Ni occupying the Al site at the (211) twin boundary in θ-CuAl2 (2.71 solute atoms per nm²) was studied in r2SCAN (remark: may include another fault beside the boundary), where its shortest Ni-Al distance equals 2.47 Å, its shortest Ni-Cu distance equals 2.50 Å and its expansion normal to the boundary, relative to the clean one equals -0.11 Å.